First-principles data

[r2SCAN meta-GGA] P at the (10-11)[1-210] symmetric tilt grain boundary in hcp Ru, 1.52 solute atoms per nm² (remark: this method missed its lab check): ΔE_seg of the lowest-energy segregation site vs. the most stable bulk Ru site (negative = favourable) = -1.13 eV